According to r²SCAN, hexagonal Tb3CuGeSe7 (P63) (remark: 4f levels left out) has a calculated energy gap of 1.5 eV.

According to r²SCAN, tetragonal Ni14SnSb (P4/mmm) has a calculated energy gap of 0.0 eV.

At the r²SCAN level, hexagonal Sc2AlB6 (P6/mmm) shows a calculated energy gap of 0.0 eV.

According to HSE, monoclinic Cs3PrEr2Te6 (C2/m) (remark: 4f levels left out) has a calculated energy gap of 1.9 eV.

According to HSE, BaCaSe2 (P4/nmm) has a calculated energy gap of 2.7 eV.

At the HSE level, Sr4BiP2 (I-42d) shows a calculated energy gap of 0.0 eV.

According to r²SCAN+rVV10, monoclinic C4H5DyN2O7S (P21/c) (remark: 4f levels left out) has a calculated energy gap of 4.0 eV.

At the HSE level, orthorhombic EuFe2AsN (Cmcm) shows a calculated energy gap of 0.0 eV.

At the r²SCAN level, orthorhombic KH5 (Imm2) shows a calculated energy gap of 3.5 eV.

At the r²SCAN+U level, monoclinic ZnCo4O8 (C2/m) shows a calculated energy gap of 1.4 eV.

At the r²SCAN+rVV10 level, Ba2Pt (R-3m) shows a calculated energy gap of 0.0 eV.

According to r²SCAN, hexagonal V4ZnGaN2 (P-6m2) has a calculated energy gap of 0.0 eV.